DFT results

| crystal | symmetry | case | method | remark | ω_max(Γ) [cm⁻¹] |
|---|---|---|---|---|---|
| orthorhombic CdZn2Ti3 | Cmmm, no. 65 | - | MACE-MPA-0 (machine-learned potential) | without LO-TO splitting | 229 |
| Pd9AlIn2 | Immm | +2.4% biaxial strain in the (001) plane, other dimensions held | r2SCAN meta-GGA | without LO-TO splitting | 223 |
| tetragonal SiI4 | I-42m, no. 121 | - | DFT-LDA | without LO-TO splitting | 387 |
| orthorhombic AuPdRhZr | Pmmm, no. 47 | - | HSE06 hybrid DFT | without LO-TO splitting | 197 |
| hexagonal TiO | P-6m2, no. 187 | - | HSE06 hybrid DFT | without LO-TO splitting | 543 |
| orthorhombic SiSSe | I2_12_12_1, no. 24 | - | DFT (PBEsol) | without LO-TO splitting | 526 |
| tetragonal ordered Hg0.2Zn0.8Te | I-4m2, no. 119 | - | Stillinger-Weber (force field) | without LO-TO splitting | 276 |
| BaLaS2F | P4/nmm | -0.5% biaxial strain in the (100) plane | PET-OMat-S (machine-learned potential) | without LO-TO splitting | 356 |